{"formula": "Ba2GeBi2", "sg": "C2/m", "case": "(010) surface, 4.6 Å film", "xc": "r2SCAN meta-GGA", "surface energy [J/m²]": 0.4}
{"formula": "BiInMg14", "sg": "P-6m2, #187", "xc": "v2-sregTM", "density of states within about 0.4 eV of the Fermi energy [states/eV per atom]": 0.423}
{"formula": "Au4InMgSc2(11-20) slab", "sg": "R-3m, #166", "case": "7.0 Å film", "xc": "r2SCAN meta-GGA", "work function φ [eV]": 4.0}
{"formula": "Ni2Pt2Ag5", "sg": "Immm", "xc": "EAM (force field)", "atomic volume [Å3/atom]": 15}
{"formula": "Zr2Ge", "sg": "P-62m", "xc": "SOGGA", "density of states within about 0.2 eV of the Fermi energy [states/eV per atom]": 0.661}
{"formula": "Sr2CuFeO3S", "sg": "P4/nmm", "xc": "r2SCAN meta-GGA", "atomic volume [Å3/atom]": 15}
{"formula": "Y3Zn2Ga4", "sg": "C2/m", "case": "Ta substituting for Y (site 2 of 2), 1 in 9", "xc": "HSE06 hybrid DFT", "substitution energy [eV]": 2.4}
{"formula": "W6Fe7", "sg": "R-3m", "case": "(10-11) surface, 8.0 Å film", "xc": "r2SCAN meta-GGA", "net magnetic moment μ [μB/atom]": 1.4}
{"formula": "NO3Zr6", "sg": "R3, #146", "xc": "r2SCAN meta-GGA", "density of states within about 0.4 eV of the Fermi energy [states/eV per atom]": 0.377, "ΔH_mix relative to Zr3O2 (R-3c) and Zr3N2 (R-3c) [meV atom⁻¹]": -11.61}
{"formula": "BiPt2Sn", "case": "film with its surfaces parallel to the (001) planes, about 15 Å thick ({10-10} on the underlying hexagonal axes), with As for the outermost Bi", "xc": "N12", "work function φ [eV]": 4.7}
{"formula": "MgTe", "sg": "R-3m", "case": "sheet, 1 layer", "xc": "HSE06+D3", "IP [eV]": 6.5}
{"formula": "Ca3CuN2O", "sg": "P4/mmm, #123", "xc": "r2SCAN meta-GGA", "a-axis length [angstrom]": 3.492, "c lattice constant [angstrom]": 8.530, "ρ [g/cm3]": 3.637, "average nearest-neighbor distance [angstrom]": 2.121, "shortest interatomic distance [angstrom]": 1.794}
{"formula": "epsilon-GaSe", "case": "In_Se center (site 2 of 2), 1 in 16", "xc": "r2SCAN+D3(BJ)", "a-axis length [angstrom]": 3.764, "c lattice constant [angstrom]": 15.92, "mean distance between the dopant and its 3 nearest neighbours [angstrom]": 2.752, "atomic volume change ΔΩ/Ω_0 [%]": -0.509}
{"formula": "Co5FeGa6(001) slab", "sg": "Immm, #71", "case": "12.0 Å film", "xc": "HSE06 hybrid DFT", "calculated VBM–CBM gap [eV]": 0.0}
{"formula": "MnNi9Pt2", "sg": "P-3m1, #164", "xc": "MACE-MPA-0 (machine-learned potential)", "frequency of the lowest Γ-point optical mode (negative values denote imaginary frequencies) [1/cm]": 83.79}
{"formula": "MoS4Sn", "sg": "Pmmn, #59", "xc": "rev-vdW-DF2", "formation energy [eV per atom]": -0.5}
{"formula": "CoGeTi", "sg": "Pnma, #62", "xc": "PET-OMat-S (machine-learned potential)", "formation energy [eV per atom]": -0.6}
{"formula": "ordered Ga0.6Al0.4P0.4Sb0.6", "sg": "R3m, #160", "xc": "r2SCAN+SOC", "density of states within about 0.2 eV of the Fermi energy [states/eV per atom]": 0.016}
{"formula": "η-Fe5Si3", "case": "Au_Si center, 1 in 12", "xc": "r2SCAN meta-GGA", "a-axis length [angstrom]": 6.797, "c lattice constant [angstrom]": 4.667, "mean distance between the dopant and its 11 nearest neighbours [angstrom]": 2.613, "atomic volume change ΔΩ/Ω_0 [%]": 3.462}
{"formula": "CuKS", "sg": "Pnma, #62", "case": "I_S center, 1 in 8", "xc": "MS0", "remark": "doubtful: it includes the strain energy of another functional's geometry", "substitution energy [eV]": 2.0}
{"formula": "ordered Cs0.5K0.5InO", "sg": "P1, #1", "xc": "SOGGA", "atomic volume [Å3/atom]": 25}
{"formula": "O8P2W", "case": "Si_P center in a sheet, 1 in 6", "xc": "GGA-PBEsol", "remark": "doubtful: the cell isn't fully relaxed", "total spin magnetic moment of the cell [μB]": 1, "largest on-site spin moment [μB]": 0.529}
{"formula": "CoAl3", "sg": "P63/mmc", "case": "neutral Al-on-Co antisite, 32-atom cell, Al-rich", "xc": "r2SCAN meta-GGA", "energy of formation [eV]": 2.5}
{"formula": "ordered Sn0.25Si0.25Ge0.5", "sg": "P-4m2, #115", "case": "Bi_Ge center (next to 4 Si), 1 in 16", "xc": "r2SCAN meta-GGA", "substitution energy [eV]": 1.2}
{"formula": "ZrCu9In2", "sg": "R-3m", "case": "neutral In-on-Cu antisite (site 3 of 3), 36-atom cell, from the pure elements", "xc": "MACE-MPA-0 (machine-learned potential)", "energy of formation [eV]": 0.6}
{"formula": "Ir2Si", "sg": "Pnma, #62", "xc": "OFR2", "density of states within about 0.4 eV of the Fermi energy [states/eV per atom]": 0.483}
{"formula": "ordered InTe0.5Se0.5", "case": "Te_Se^{0} center in a sheet, 36-atom cell, from the pure elements", "xc": "r2SCAN meta-GGA", "energy of formation [eV]": 0.3}
{"formula": "CuPd2Ta", "sg": "I4/mmm, #139", "xc": "PET-OMAD-S (machine-learned potential)", "bulk modulus B [GPa]": 199}
{"formula": "Ge3Si3VW2", "sg": "I4mm, #107", "xc": "GGA-PBEsol", "frequency of the lowest Γ-point optical mode (negative values denote imaginary frequencies) [1/cm]": 100.5}
{"formula": "MgPbS3Sn(11-20) slab", "sg": "P3m1, #156", "case": "9.9 Å film", "xc": "GGA-PBEsol", "surface energy [J/m²]": 0.5}
{"formula": "GdTe2(100) slab", "sg": "P4/nmm, #129", "case": "8.8 Å film", "xc": "GGA-PBEsol", "surface energy [J/m²]": 0.6}
{"formula": "Fe4NiPd3", "sg": "C2/m, #12", "xc": "GGA-PBEsol", "bulk modulus B [GPa]": 197}